* Zr2NbGa2 (space group P4/mbm): r2SCAN meta-GGA (remark: The state that began with all its spins parallel has lost its moments, and lies 14 meV per spin above this order in r2SCAN, which is far less than parallel spins do in the model. So its spins don't follow the model, and none of these values can be relied on) critical temperature for antiferromagnetic order 161 K, mean-field estimate of the ordering temperature 220 K
* lead iodide (0001) [4H polytype]/manganese dioxide (101): r2SCAN+rVV10 with HSE06 band edges (remark: this method missed its lab check) conduction-band offset (PbI2 minus MnO2) 1.46 eV